- substrate-free (100) slab of 6 cation planes cut from body-centered tetragonal GaN (space group P42/mnm), Miller indices referred to a 5.5 × 5.5 × 3.2 Å cell, 2×1 surface cell, 4 H<sub>2</sub>O adsorbed per 35 Å² cell on each surface: LDA on r2SCAN+rVV10 geometries (remark: the same calculation in r2SCAN+rVV10 missed its lab check) surface energy (mean of both faces, relative to the crystal and free H2O at 0 K) -1.80 J/m², energy change from the bare film (per H2O taken up, negative if favorable) -1.702 eV
- nickel (335) surface (Fm-3m, #225), unreconstructed (111) vicinal: r2SCAN+rVV10 on rescaled PBEsol geometries (remark: not checked against measurements) surface energy 2.73 J/m² [experimental value: Ni (Fm-3m): mean surface energy 2.28 J/m² (crystal-vapor)]
- isolated slab with 6 metal-atom layers built from bulk non-polar Pbcn ZrO<sub>2</sub> in the (100) orientation, HF adsorbed on both surfaces at 1 per 29 Å² each, indexed to lattice parameters 5.0, 5.6 and 5.2 Å: HSE06 on r2SCAN+rVV10 geometries (remark: not checked against measurements; the Pbcn crystal isn't quite a minimum) surface energy (mean of both faces, relative to the crystal and free HF at 0 K) 0.57 J/m², energy relative to the bulk monoclinic (P21/c) phase and free HF at 0 K 283.5 meV per cation
- a free-standing (0001) film of 7 cation layers cut from wurtzite (P63mc) ZnO, 2×2 cell, with 2 × (OH⁻ added on the positive face and H⁺ added on the negative face) per 36 Å² cell: PBEsol on r2SCAN+rVV10 geometries (remark: not checked against measurements) surface energy (mean of both faces, relative to the crystal and free H2O at 0 K) 0.46 J/m², energy relative to the bulk wurtzite (P63mc) phase and free H2O at 0 K 74.4 meV per cation, energy change from the bare film (per pair of charges put on the faces, taking up H2O, negative if favorable) -2.861 eV